First-principles data

a-SiO<sub>2</sub> surface, OH coverage 4.1 nm⁻², reaction O-H* + O-HfBr3* → (O)2HfBr2* + HBr (later ligand exchange; following O-H* + HfBr4 → O-HfBr3* + HBr; the grafted Hf is bonded to one O and one OH of the surface), surface supercell of 1.45 nm² by r2SCAN+rVV10 (remark: one patch of a glass that a learned potential made) → H-Br distance at the transition state (a bond that the reaction forms) 1.56 Å, O-H distance at the transition state (a bond that the reaction breaks) 1.42 Å, Hf-Br distance at the transition state (a bond that the reaction breaks) 2.97 Å, lower bound on the transition state's imaginary frequency 316 cm-1
H-terminated Si(100)-(2×1) with one H per dimer atom, reaction Si-H* + HfBr4 → Si-HfBr3* + HBr (ligand exchange on a hydrogen-ended surface), surface supercell of 1.18 nm² by r2SCAN+rVV10 → H-Br distance at the transition state (a bond that the reaction forms) 1.49 Å, Hf-Si distance at the transition state (a bond that the reaction forms) 2.74 Å, Si-H distance at the transition state (a bond that the reaction breaks) 2.35 Å, Hf-Br distance at the transition state (a bond that the reaction breaks) 2.94 Å, lower bound on the transition state's imaginary frequency 357 cm-1